Calculated properties

[PBEsol+DMFT] MnB4 (manganese tetraboride) (#71): largest long-lived d-shell local moment in the paramagnetic state = 0.442 μ_B, maximum instantaneous local moment of a d shell = 1.796 μ_B, quasiparticle mass renormalisation = 1.972
[PBEsol+DMFT] MnFe3Ga4 (P4/mmm): largest long-lived d-shell local moment in the paramagnetic state = 2.276 μ_B, maximum instantaneous local moment of a d shell = 2.784 μ_B
[PBEsol+DMFT] CuTiF6 (I4/m): largest long-lived d-shell local moment in the paramagnetic state = 0.961 μ_B, maximum instantaneous local moment of a d shell = 0.987 μ_B
[PBEsol+DMFT] Mn3Fe2Pd (#156) (remark: not the ground state): largest long-lived d-shell local moment in the paramagnetic state = 3.680 μ_B, maximum instantaneous local moment of a d shell = 3.804 μ_B
[PBEsol+DMFT] niobium gallium carbide MAX phase, -1% uniaxial strain along [0001]: largest long-lived d-shell local moment in the paramagnetic state = 0.000 μ_B, maximum instantaneous local moment of a d shell = 1.694 μ_B, quasiparticle mass renormalisation = 1.079
[PBEsol+DMFT] NiPtAl2 (P4/mmm), +4.5% shear strain between [100] and [001]: largest long-lived d-shell local moment in the paramagnetic state = 0.063 μ_B, maximum instantaneous local moment of a d shell = 0.946 μ_B, quasiparticle mass renormalisation = 1.129
[PBEsol+DMFT] CrBO4 (#82): largest long-lived d-shell local moment in the paramagnetic state = 0.976 μ_B, maximum instantaneous local moment of a d shell = 1.808 μ_B, quasiparticle mass renormalisation = 2.768
[PBEsol+DMFT] MnIr4Al5 (#123): largest long-lived d-shell local moment in the paramagnetic state = 1.590 μ_B, maximum instantaneous local moment of a d shell = 2.361 μ_B, quasiparticle mass renormalisation = 2.598
[PBEsol+DMFT] Cr2C (dichromium carbide) (#140), on the lattice of Cr2B: largest long-lived d-shell local moment in the paramagnetic state = 0.217 μ_B, maximum instantaneous local moment of a d shell = 1.918 μ_B, quasiparticle mass renormalisation = 1.271
[PBEsol+DMFT] SrVSb2 (#166): largest long-lived d-shell local moment in the paramagnetic state = 1.847 μ_B, maximum instantaneous local moment of a d shell = 2.449 μ_B, quasiparticle mass renormalisation = 2.981
[PBEsol+DMFT] CoRu2Cu (#123): largest long-lived d-shell local moment in the paramagnetic state = 0.461 μ_B, maximum instantaneous local moment of a d shell = 1.585 μ_B, quasiparticle mass renormalisation = 1.500
[PBEsol+DMFT] Ca4TiN4 (#2): largest long-lived d-shell local moment in the paramagnetic state = 0.044 μ_B, maximum instantaneous local moment of a d shell = 1.397 μ_B
[PBEsol+DMFT] Mo2CAs (#25): largest long-lived d-shell local moment in the paramagnetic state = 0.174 μ_B, maximum instantaneous local moment of a d shell = 1.761 μ_B, quasiparticle mass renormalisation = 1.133
[PBEsol+DMFT] NbSnPtS6 (P3m1), at 2 GPa: largest long-lived d-shell local moment in the paramagnetic state = 0.228 μ_B, maximum instantaneous local moment of a d shell = 1.681 μ_B, quasiparticle mass renormalisation = 1.159
[PBEsol+DMFT] Ba2RuAu (#160): largest long-lived d-shell local moment in the paramagnetic state = 0.215 μ_B, maximum instantaneous local moment of a d shell = 1.398 μ_B, quasiparticle mass renormalisation = 1.107
[PBEsol+DMFT] ZrCr6Ge6 (P6/mmm): largest long-lived d-shell local moment in the paramagnetic state = 0.438 μ_B, maximum instantaneous local moment of a d shell = 1.983 μ_B, quasiparticle mass renormalisation = 1.413
[PBEsol+DMFT] Ni3Sb (#139): largest long-lived d-shell local moment in the paramagnetic state = 0.087 μ_B, maximum instantaneous local moment of a d shell = 0.965 μ_B, quasiparticle mass renormalisation = 1.455
[PBEsol+DMFT] ZrV2C2 (#71): largest long-lived d-shell local moment in the paramagnetic state = 0.111 μ_B, maximum instantaneous local moment of a d shell = 1.748 μ_B, quasiparticle mass renormalisation = 1.159
[PBEsol+DMFT] NiV2O6 (nickel metavanadate) (#65), on the lattice of NiTa2O6: largest long-lived d-shell local moment in the paramagnetic state = 1.834 μ_B, maximum instantaneous local moment of a d shell = 1.886 μ_B
[PBEsol+DMFT] La2Pd3CuGa4 (#115): largest long-lived d-shell local moment in the paramagnetic state = 0.018 μ_B, maximum instantaneous local moment of a d shell = 0.754 μ_B, quasiparticle mass renormalisation = 1.005
[PBEsol+DMFT] NbNi7 (P-6m2): largest long-lived d-shell local moment in the paramagnetic state = 0.286 μ_B, maximum instantaneous local moment of a d shell = 1.746 μ_B, quasiparticle mass renormalisation = 1.741
[PBEsol+DMFT] AgMnTiS4 (#74), -3% biaxial strain in the (001) plane: largest long-lived d-shell local moment in the paramagnetic state = 3.832 μ_B, maximum instantaneous local moment of a d shell = 3.959 μ_B
[PBEsol+DMFT] Sc5CoGa4 (#123): largest long-lived d-shell local moment in the paramagnetic state = 0.479 μ_B, maximum instantaneous local moment of a d shell = 1.498 μ_B, quasiparticle mass renormalisation = 1.315
[PBEsol+DMFT] CrPt4Ni3 (#139), -3.6% uniaxial strain along [001], other dimensions held: largest long-lived d-shell local moment in the paramagnetic state = 2.403 μ_B, maximum instantaneous local moment of a d shell = 2.951 μ_B